First-principles data

According to HSE06, Rb4HfSe4 in I-42m, No. 121 ((001) in-plane biaxial strain of +0.75%) (remark: doubtful: two programs disagree under PBEsol) has a cell parameter along the c axis of 13.88 Å. At the Vashishta (force field) level, quartz (SiO2) in P3221, No. 154 (shear strain of +1.2% between the [11-20] and [0001] directions) shows a strain energy Es of 0.182 meV/atom and a shear stress of 0.377 GPa.